First-principles data

When MgCd2HgS4 (I-42m) is calculated with PBEsol (remark: doubtful), the static ε_r is 10.7.

When monoclinic VSb₄ (C2/c, No. 15) is calculated with r2SCAN (remark: doubtful: it relaxed to a cell whose proportions differ from the given one's by over 8%), the lowest optical phonon frequency at Γ (imaginary shown as negative) is 50.22 cm^-1.

We ran HSE06 on orthorhombic Hg₃BeS₂Se₂ (Fmm2, No. 42) ((001) plane strained biaxially by -1%) and found that its theoretical energy band gap is 1.02 eV.

We ran PBEsol on MnIr2 (Cmmm) (+3.6% uniaxial strain along [010]) (remark: doubtful: two programs disagree under PBEsol) and found that its total energy per atom referenced to zero strain is 13.93 meV/atom and its σ (uniaxial, tension positive) is 10.38 GPa.

We ran PET-OMAD-S (machine-learned potential) on MgYCu2 (P63/mmc) and found that its second-order elastic constant C44 is 31.98 GPa, its Poisson's ratio (Voigt–Reuss–Hill average) is 0.309, its longitudinal wave speed c_L in a polycrystal is 4.606 km s⁻¹, its transverse acoustic velocity v_T in polycrystalline form is 2.421 km s⁻¹ and its Debye temperature (elastic) is 307.5 K.

We ran PBEsol on orthorhombic AuSi (Pnma, No. 62) and found that its V/N is 18.3 Å^3/atom.

When HfNb3CN3 (Pm-3m) is calculated with r2SCAN (remark: without LO-TO splitting), the highest optical phonon frequency at Γ is 546 cm^-1.

We ran Tersoff (force field) on wurtzite GaN (P6₃mc, No. 186) (ε_[112̄0] = -1.2%, uniaxial) and found that its total energy per atom referenced to zero strain is 1.311 meV/atom and its σ (uniaxial, tension positive) is -3.095 GPa.

We ran r2SCAN+D3(BJ) on tetragonal GeCl₄ (I4̄2m, No. 121) (remark: without LO-TO splitting) and found that its highest optical phonon frequency at Γ is 436 cm^-1.

We ran AM05+U on rhombohedral ZnHg₄Se₂Te₃ (R3m, No. 160) and found that its theoretical energy band gap is 0.00 eV.

We ran PBEsol on KPrS2 (R-3m) and found that its net magnetization is 0.50 μB/atom.

We ran HSE06 on tetragonal Cs₂GeF₂Cl₄ (I4/mmm, No. 139) (ε_biax = +3% in the (001) plane, all other strains zero) and found that its theoretical energy band gap is 4.71 eV.